Formula; Functional; Result
the gas-phase reaction InH2(NEtMe) → InH2(NHMe) + C2H4; PBE0-D3(BJ); "absolute wavenumber of the transition state's imaginary normal mode 913 cm⁻¹; TS C-H bond distance (cleaving bond) 1.722 Å; TS N-C bond distance (cleaving bond) 1.535 Å; N-H distance of the forming bond at the TS 1.141 Å"
the gas-phase reaction TeHF → Te + HF; PBE0-D3(BJ); "absolute wavenumber of the transition state's imaginary normal mode 1419 cm⁻¹; TS Te-H bond distance (cleaving bond) 1.768 Å; TS Te-F bond distance (cleaving bond) 2.196 Å; F-H distance of the forming bond at the TS 1.303 Å"
gas-phase reaction AsH3 + H2O → AsH2(OH) + H2; PBE0-D3(BJ); "absolute wavenumber of the transition state's imaginary normal mode 1307 cm⁻¹; TS O-H bond distance (cleaving bond) 1.123 Å; TS As-H bond distance (cleaving bond) 1.979 Å; TS H-H distance (new bond) 1.134 Å; As-O distance of the forming bond at the TS 2.049 Å"
the gas-phase reaction NHCHCHNH → NHCHCN + H2; PBE0-D3(BJ); "imaginary-mode wavenumber at the first-order saddle point, sign dropped 2192 cm⁻¹; stretched C-H bond length in the TS geometry (bond breaking) 1.512 Å; stretched N-H bond length in the TS geometry (bond breaking) 1.412 Å; TS distance of the nascent H–H bond 1.11 Å"